Simulation summary

AlNbO4 (No. 65) (+2.4% biaxial strain in the (010) plane) was studied in DFT (PBE) (remark: without LO-TO splitting), where its ω_max(Γ) equals 757 cm-1.
Zn8S5Se3 (No. 156) was studied in DFT (PBEsol) (remark: without LO-TO splitting), where its ω_max(Γ) equals 334 cm-1.
Mn2SnS4 (Cmmm) was studied in DFT (PBEsol), where its first-shell S bond distance (max.) equals 2.553 Å.
MgZnSi2O6 (No. 146) was studied in r2SCAN meta-GGA, where its average electron effective mass equals 0.40 m_e.
WMoGeSi3 (Pm) (+1% biaxial strain in the (001) plane) was studied in PET-MAD-S 1.6 (machine-learned potential), where its strain energy per atom equals 3.695 meV per atom and its average in-plane normal stress (+ tensile, − compressive) equals 4.265 GPa.
Within DFT (PBE), Ni2Cu3Al3 (No. 99) (at 5 GPa) is found to have a calculated energy gap of 0.00 eV.
Within PBE+D3(BJ), Cs2CdPbBr6 (Fm-3m) is found to have an average electron effective mass of 0.26 m_e.
Within HSEsol, Co3GeSnS2 (No. 166) (-1.5% biaxial strain in the (0001) plane) is found to have a net magnetization of 0.14 μ_B/atom.
Within SCAN, MgBe4Au3 (No. 146) (remark: doubtful: it includes the strain energy of another functional's geometry) is found to have a formation energy of -0.31 eV/atom.
Within DFT (PBEsol), Pb2TiZrO6 (No. 123) is found to have a volume of 13.1 Å³ per atom.
Within PET-OMat-S (machine-learned potential), Na4FeO3 (No. 9) (-1% uniaxial strain along [001]) is found to have a strain energy per atom of 0.291 meV per atom and a uniaxial stress (+ tensile, − compressive) of -0.607 GPa.
Within HSE06@PBE, CsKSnCl6 (P4/nmm) is found to have a calculated energy gap of 3.85 eV.